With HSE06, we obtain for VTiZr2As2 [Immm, no. 71] (remark: doubtful) an energy relative to the composition-weighted average of ZrTiAs and ZrVAs in their I4/mmm forms of -29.14 meV atom⁻¹.